DFT results

TM predicts that delta-Al3Pd2 [P-3m1] (uniaxial strain ε = -2% along [1-100]) has a density of states within about 0.2 eV of the Fermi level of 0.240 states/eV per atom. r2SCAN predicts that TaPd6Zn [P4/mmm] (at 6 GPa) (remark: doubtful) has a density of states within about 0.2 eV of the Fermi level of 0.355 states/eV per atom. r2SCAN gives Ni6BBi2 [Fm-3m] (uniaxial strain ε = +0.5% along [110]) a density of states within about 0.2 eV of the Fermi level of 0.787 states/eV per atom, an energy relative to the unstrained cell of 0.020 meV/atom and a uniaxial stress, positive in tension of 0.200 GPa. BEEF-vdW predicts that Pd2LaCaAs2 [P-3m1] (-2.25% (0001) biaxial strain) has a density of states within about 0.2 eV of the Fermi level of 0.236 states/eV per atom. r2SCAN+rVV10 gives PdSe [P63/mmc] a density of states within about 0.2 eV of the Fermi level of 0.486 states/eV per atom and an energy relative to the R-3m structure of -72.66 meV/atom. PBEsol gives PbHfMg2 [P4/mmm] a density of states within about 0.2 eV of the Fermi level of 0.454 states/eV per atom and a mean Fermi velocity of 5.977 10⁵ m/s. r2SCAN+D3(BJ) predicts that 1T-TaSe2 has a density of states within about 0.2 eV of the Fermi level of 0.517 states/eV per atom and a mean Fermi velocity of 5.226 10⁵ m/s. PBEsol predicts that NiRuZr4 [P4/mmm] has a density of states within about 0.2 eV of the Fermi level of 0.925 states/eV per atom.